Calculated properties

According to RPBE, As at the coincidence-site interface formed by joining Cu(111) to Ru(0001) (Γ = 1/0.72 atoms/nm², 13:12 interface supercell, twisted by 16.1°, Ru lattice strained -2.7% and -2.7%) (remark: the same calculation in r2SCAN missed its lab check; an idealized interface, with no sites tried inside the Ru; the conductor would break within itself first) has a change in Griffith work of interfacial separation per solute atom (Rice-Wang, negative if embrittling), solute on the copper fracture surface of -0.56 eV.
At the RPBE level, bcc Mo Σ5 (001) twist grain boundary containing Sb (areal solute density 1/0.99 nm⁻²) (remark: only its sign in r2SCAN was checked against measurements) shows a Rice-Wang strengthening energy per solute atom (positive = strengthening, negative = embrittling), solute left at its as-cleaved site of -2.14 eV.
According to DFT (r2SCAN), Zn at the Σ13 (510)[001] symmetric tilt grain boundary in fcc Cu (areal solute density 1/0.98 nm⁻²) (remark: only its sign was checked against measurements) has a Rice-Wang strengthening energy per solute atom (positive = strengthening, negative = embrittling), solute left at its as-cleaved site of -0.05 eV and a change in work of separation per unit area (solute left in its as-cleaved position) of -0.01 J/m^2.
According to RPBE, W substituting for Al at the Σ5 (310)[001] symmetric tilt grain boundary in θ-CuAl₂ (areal solute density 1/0.91 nm⁻²) (remark: not checked against measurements) has a Rice-Wang strengthening energy per solute atom (positive = strengthening, negative = embrittling), solute left at its as-cleaved site of 0.90 eV.
According to DFT (r2SCAN), Si-site Zn at the (131) twin boundary in the C54 phase of TiSi₂ (A = 0.73 nm² per solute, unit cell set with c > b > a) (remark: not checked against measurements) has a Rice-Wang strengthening energy per solute atom (positive = strengthening, negative = embrittling), solute left at its as-cleaved site of 0.10 eV, a change in work of separation per unit area (solute left in its as-cleaved position) of 0.02 J/m^2 and a surface segregation energy from a substitutional site in bulk TiSi₂, solute left at its as-cleaved site (negative if bound) of -0.47 eV.
According to RPBE, Sn substituting for Rh at the Σ3 (111)[11̄0] symmetric tilt grain boundary in RhAl with the CsCl structure (areal solute density 1/0.61 nm⁻²) (remark: not checked against measurements; the fracture surfaces are metastable) has a ΔW_sep per solute atom (Rice-Wang), solute at the most stable site of either fracture surface, negative for embrittlement of -2.56 eV.
At the DFT (r2SCAN) level, substitutional Ru on the Si sublattice at the Σ5 (310)/[001] STGB in fluorite CoSi₂ (areal solute density 1/0.89 nm⁻²) (remark: not checked against measurements; the host has moments that may be an artifact; the fracture surfaces are metastable) shows a ΔW_sep per solute atom (Rice-Wang), solute at the most stable site of either fracture surface, negative for embrittlement of -1.02 eV, a ΔW_sep (solute at its lowest-energy fracture-surface site) of -0.18 J/m^2 and an E(solute at its most stable site on either fracture surface) − E(solute substituted in bulk CoSi₂) of -2.31 eV.
According to DFT (r2SCAN), Mg at the metal/ceramic-type coincidence boundary joining Ir(111) to the Si-terminated (111) face of 3C-SiC (1 solute per 0.77 nm², 4:3 surface unit cell match, twist angle 30°, SiC strain 1.9% and 1.9%) (remark: this method missed its lab check; an idealized interface, with no sites tried inside the SiC; the conductor would break within itself first) has a change in Griffith work of interfacial separation per solute atom (Rice-Wang, negative if embrittling), solute on the iridium fracture surface of -0.06 eV and a change in ideal work of separation per area, solute remaining on the Ir surface of -0.01 J/m^2.
At the DFT (PBEsol) level, Cl at the Σ5 (310)[001] symmetric tilt grain boundary in bcc W (one solute atom per 0.79 nm²) (remark: only its sign in r2SCAN was checked against measurements) shows a Rice-Wang strengthening energy per solute atom (positive = strengthening, negative = embrittling), solute left at its as-cleaved site of -4.55 eV.
According to RPBE, interfacial Sb in the Mo(110)/Si₃N₄(0001) coincidence interface (beta polymorph of Si₃N₄) (1 solute per 1.05 nm², 15:2 surface unit cell match, twist angle 19.5°, Si₃N₄ strain 3.6% and 1.5%) (remark: the same calculation in r2SCAN missed its lab check; an idealized interface, with no sites tried inside the Si3N4; the fracture surfaces are metastable; the parted face has a broken bond, near which the guest sits; includes a transfer of charge that parted faces wouldn't have) has a Rice-Wang strengthening energy per solute atom (positive = strengthening, negative = embrittling), solute remaining on the Si₃N₄ surface of -1.22 eV.
According to RPBE, Ru substituting for W at the coincidence interface of tetragonal WSi₂(110) with Ti-terminated TiN(111) (1 solute per 0.71 nm², 4:9 surface unit cell match, twist angle 0.2°, TiN strain 1.2% and 0.4%) (remark: the same calculation in r2SCAN missed its lab check; an idealized interface, with no sites tried inside the TiN; the conductor would break within itself first) has a Rice-Wang strengthening energy per solute atom (positive = strengthening, negative = embrittling), solute remaining on the WSi₂ surface of -0.87 eV.
According to RPBE, Mn at the Σ3 (111)[1-10] symmetric tilt grain boundary in fcc Ir (one solute atom per 0.77 nm²) (remark: only its sign in r2SCAN was checked against measurements) has a ΔW_sep per solute atom (Rice-Wang), solute at the most stable site of either fracture surface, negative for embrittlement of -0.15 eV.
According to DFT (PBEsol), Mg at the symmetric [11̄00] tilt grain boundary with (112̄2) boundary plane in hcp Ru (areal solute density 1/0.95 nm⁻²) (remark: only its sign in r2SCAN was checked against measurements) has a Rice-Wang strengthening energy per solute atom (positive = strengthening, negative = embrittling), solute left at its as-cleaved site of -1.65 eV.
According to DFT (PBEsol), V at the Cu/TaN coincidence phase boundary, (111) plane of Cu against the N-terminated (0001) plane of WC-type TaN (1 solute per 0.66 nm², 4:3 surface unit cell match, twist angle 30°, TaN strain -0.6% and -0.6%) (remark: the same calculation in r2SCAN missed its lab check; an idealized interface, with no sites tried inside the TaN; the two sides sheared, so it depends on the coverage; the fracture surfaces are metastable) has a Rice-Wang strengthening energy per solute atom (positive = strengthening, negative = embrittling), solute remaining on the TaN surface of -0.90 eV.
According to RPBE, interstitial C at the coincidence interface of C54 TiSi2(001) with N-terminated TiN(111) (one solute atom per 1.38 nm², matched at 7:19 surface cells, rotated by 4.2°, TiN strained by -3.1% and -3.6%, with a the shortest axis and c the longest) (remark: the same calculation in r2SCAN missed its lab check; an idealized interface, with no sites tried inside the TiN; may depend strongly on the coverage; the host has moments that may be an artifact; the conductor would break within itself first; the fracture surfaces are metastable) has a Rice-Wang strengthening energy per solute atom (positive = strengthening, negative = embrittling), solute remaining on the TiN surface of -0.54 eV.
According to DFT (r2SCAN), substitutional Ti on the Sc site at the Al₃Sc(111)/Ru(0001) coincidence interface (Γ = 1/0.87 atoms/nm², 3:13 interface supercell, twisted by 16.1°, Ru lattice strained 2.7% and 2.7%) (remark: this method missed its lab check; an idealized interface, with no sites tried inside the Ru; the conductor would break within itself first) has a Rice-Wang strengthening energy per solute atom (positive = strengthening, negative = embrittling), solute remaining on the Al₃Sc surface of 0.09 eV and an areal change in work of separation caused by the solute (negative if embrittling), solute on the Al₃Sc fracture surface of 0.02 J/m^2.
At the RPBE+D4 level, C at the coincidence interface of Ru(0001) with two sheets of graphene (one solute atom per 0.82 nm², matched at 13:16 surface cells, rotated by 13.9°, graphene strained by -1% and -1%) (remark: the same calculation in r2SCAN missed its lab check; an idealized interface, with no sites tried inside the graphene; its dispersion energy is unsure; its electronic state is unsure) shows a segregation-induced change in the ideal work of separation per solute atom left on the graphene side (Rice-Wang, negative = embrittling) of 5.41 eV.
According to RPBE+D4, Al substituting for Si at the coincidence interface of C54 TiSi₂(001) with two sheets of graphene (one solute atom every 0.59 nm², surface cells coinciding 1:4, rotation angle 0.1°, graphene strained -2.8%/-3.4%, a-shortest, c-longest axis setting) (remark: the same calculation in r2SCAN missed its lab check; an idealized interface, with no sites tried inside the graphene; the fracture surfaces are metastable) has a Rice-Wang strengthening energy per solute atom (positive = strengthening, negative = embrittling), solute remaining on the TiSi₂ surface of 0.09 eV.
At the DFT (PBEsol) level, Ru-for-Si substitution at the Si-terminated CoSi₂(111)/N-terminated TaN(0001) (WC-type) CSL interface (1 solute per 0.86 nm², 7:12 surface unit cell match, twist angle 10.9°, TaN strain -2.2% and -2.2%) (remark: the same calculation in r2SCAN missed its lab check; an idealized interface, with no sites tried inside the TaN; a lower structure may exist; the clean interface may be only metastable; the conductor would break within itself first; the fracture surfaces are metastable) shows a Rice-Wang strengthening energy per solute atom (positive = strengthening, negative = embrittling), solute remaining on the CoSi₂ surface of -0.26 eV.
At the r2SCAN+rVV10 level, Ti at the Mo(110)/bilayer graphene coincidence interface (area per solute 1.12 nm², commensurate at 16:22 surface cells, twist angle of 6.2°, in-plane strains of -0.1% and -2.6% in the graphene) (remark: the same calculation in r2SCAN missed its lab check; an idealized interface, with no sites tried inside the graphene) shows a change in Griffith work of interfacial separation per solute atom (Rice-Wang, negative if embrittling), solute on the molybdenum fracture surface of 0.42 eV and a change in ideal work of separation per area, solute remaining on the Mo surface of 0.06 J/m^2.
At the DFT (r2SCAN) level, Cl substituting for Sc at the metastable form of the coincidence interface of Al3Sc(111) with N-terminated wurtzite AlN(000-1) (one solute atom per 1.16 nm², matched at 4:13 surface cells, rotated by 13.9°, AlN strained by 3.2% and 3.2%) (remark: this method missed its lab check; an idealized interface, with no sites tried inside the AlN; the clean interface may be only metastable; the conductor would break within itself first; the fracture surfaces are metastable) shows a Rice-Wang strengthening energy per solute atom (positive = strengthening, negative = embrittling), solute remaining on the Al₃Sc surface of -1.65 eV and an areal change in work of separation caused by the solute (negative if embrittling), solute on the Al₃Sc fracture surface of -0.23 J/m^2.
At the DFT (r2SCAN) level, lead at the coincidence-lattice interface of copper (111) with the nitrogen-terminated (111) face of TiN (1 solute per 0.66 nm², 4:3 surface unit cell match, twist angle 30°, TiN strain -2.4% and -2.4%) (remark: this method missed its lab check; an idealized interface, with no sites tried inside the TiN) shows a change in Griffith work of interfacial separation per solute atom (Rice-Wang, negative if embrittling), solute on the copper fracture surface of -2.50 eV and a change in ideal work of separation per area, solute remaining on the Cu surface of -0.60 J/m^2.
At the DFT (r2SCAN) level, chromium at the coincidence-lattice interface of iridium (111) with the titanium-terminated (111) face of TiN (1 solute per 1.02 nm², 16:13 surface unit cell match, twist angle 13.9°, TiN strain 0.8% and 0.8%) (remark: this method missed its lab check; an idealized interface, with no sites tried inside the TiN; the conductor would break within itself first) shows a change in Griffith work of interfacial separation per solute atom (Rice-Wang, negative if embrittling), solute on the iridium fracture surface of -0.36 eV and a change in ideal work of separation per area, solute remaining on the Ir surface of -0.06 J/m^2.